Simulation summary

compound	symmetry	case	theory	remark	electron effective mass [mₑ]
Sn$_{7}$ZnO$_{8}$	Cm	under uniaxial strain of +2% in the [100] direction, other dimensions fixed	rev-vdW-DF2	doubtful: the k-points may have missed a band edge, or a crossing of bands	0.49
Ba$_{2}$HfZrO$_{6}$	P4/mmm	-	PBEsol	-	0.48
aphthitalite (K$_{3}$NaS$_{2}$O$_{8}$)	-	ε$_{biax}$ = +2.4% in the (10$\bar{1}$0) plane	PBEsol	-	0.51
Ge$_{2}$SbInS$_{5}$	P3m1	-	rev-vdW-DF2	-	0.43
YLu$_{2}$ScO$_{6}$	R3	ε$_{biax}$ = -1% in the (11$\bar{2}$0) plane	r2SCAN	-	0.55
lithium hydroxide (LiOH)	P4/nmm	ε$_{biax}$ = +2% in the (001) plane	LDA	-	0.66
HfSi$_{3}$C$_{4}$	P3m1	pressurized to 10 GPa	LAK	doubtful	0.85
LiLaHfTiO6	F-43m	-	PBE	doubtful	0.66
Zn2In2O5	P63/mmc	-	rSCAN	-	0.17
monoclinic lithium metaborate	-	-2.25% uniaxial strain parallel to [001]	revPBE+D3	doubtful	2.10
Lu2GaAlO6	P-6m2	-	revTPSS	-	0.38
Zn$_{2}$HfSnO$_{6}$	R3	-	optB88-vdW	-	0.30
In$_{2}$GaAlP$_{4}$	I$\bar{4}$	ε$_{biax}$ = +1% in the (100) plane	PBEsol	-	0.11
Hf$_{3}$SnO$_{8}$	Cmmm	-	r2SCAN	-	0.67
CuAu-ordered Ga$_{0.5}$Al$_{0.5}$As	-	ε$_{biax}$ = -1% in the (001) plane	PBEsol+D3	-	0.06
WGe3O8	C2	-	LDA	-	1.01
Cs$_{5}$NaSe$_{3}$	P$\bar{6}$2m	-	PBE	-	0.31
Mo4SSe6Te	Pm	-	GFN1-xTB (tight binding)	doubtful: it relaxed to a cell whose proportions differ from the given one's by over 8%	0.99
lanthanum scandate (LaScO$_{3}$)	P3m1	-	PBEsol	-	1.01
cubic potassium antimonide	-	pressurized to 1 GPa	LDA	-	0.14
InGa$_{2}$Al$_{3}$Sb$_{6}$	P31m	-2.4% uniaxial strain parallel to [0001]	PBE	doubtful: the gap is so narrow that the bands may be inverted	0.05
Sc$_{4}$YInN$_{6}$	C2/m	-	LDA	doubtful	0.31
WMoS$_{3}$Se	P3m1	+3% uniaxial strain parallel to [1$\bar{1}$00]	LDA	-	0.73
TiSi$_{2}$GeO$_{8}$	P$\bar{1}$	-	GLLB-SC	doubtful	2.15
Mg$_{3}$Zn$_{3}$Ga$_{4}$N$_{8}$	C2	cell parameters taken from Mg$_{3}$Zn$_{3}$Al$_{4}$N$_{8}$	r2SCAN	-	0.18
GaB$_{4}$P$_{5}$	Cm	-	PBE	-	0.31
cubic boron arsenide	F$\bar{4}$3m	+2.25% shear deformation between [110] and [001]	r2SCAN	doubtful	0.29
Ga$_{2}$Al$_{2}$SnO$_{8}$	C2/m	+3% uniaxial strain parallel to [001]	revPBE	-	0.30
BaSrZrHfO$_{6}$	F$\bar{4}$3m	-	r2SCAN	-	0.51
Mg2GaAl3O8	Cm	+1.5% uniaxial strain along [010]	PBEsol+D3	-	0.34
Hf$_{2}$GeSiO$_{8}$	I$\bar{4}$	ε$_{biax}$ = +2% in the (100) plane	PBE	-	1.17
PZT 50/50 (Pb$_{2}$ZrTiO$_{6}$)	P4/mmm	-	PBEsol	doubtful: the differences between the cells may be largely numerical noise or rounding	0.77